Calculated properties

r2SCAN+rVV10 gives a RuAl(001)/KNbO₃(001)/RuAl(001) capacitor (P4mm film, Ru-terminated electrodes) under short-circuit boundary conditions (16 cation planes thick, ending in NbO2 below and KO above, CsCl-type RuAl strained to fit the film, abrupt single-domain model, polarized toward the top interface, at the interface that the polarization points toward) (remark: not checked against measurements; the electrode is strained by up to 5.8%) a surface density of contacts between the film's O and the electrode's Ru of 6.3 per nm², a shortest contact distance between film O and electrode Ru atoms of 2.09 Å, an average O(film)–Ru(electrode) bond length of 2.09 Å, a surface density of contacts between the film's K and the electrode's Ru of 31.7 per nm², a shortest contact distance between film K and electrode Ru atoms of 2.66 Å and an average K(film)–Ru(electrode) bond length of 3.44 Å.
r2SCAN+rVV10 gives a shorted capacitor of polar (Pca21) Hf0.5Zr0.5O2 (111) between Ru(0001) electrodes (6 cation planes thick, ordered alloy, hcp Ru strained to fit the film, abrupt single-domain model, polarization counted from cubic fluorite, with Zr in place of all the outermost cations at its top interface, polarized away from the top interface, at the interface that the polarization points away from) (remark: not checked against measurements) a surface density of contacts between the film's O and the electrode's Ru of 11.0 per nm², a shortest contact distance between film O and electrode Ru atoms of 1.98 Å, an average O(film)–Ru(electrode) bond length of 2.18 Å, a surface density of contacts between the film's Zr and the electrode's Ru of 33.1 per nm², a shortest contact distance between film Zr and electrode Ru atoms of 2.97 Å and an average Zr(film)–Ru(electrode) bond length of 3.45 Å.